* Na2Ga2TeSe3 (C2, #5): r2SCAN+rVV10 energy separation between the two highest valence bands 0.46 eV
* FeF3 (Pm-3m): r2SCAN+U Fe 3d orbital occupancy per atom 5.5, band center ε_3d − E_VBM of occupied Fe states -4.56 eV, F 2p orbital occupancy per atom 5.7, band center ε_2p − E_VBM of occupied F states -1.78 eV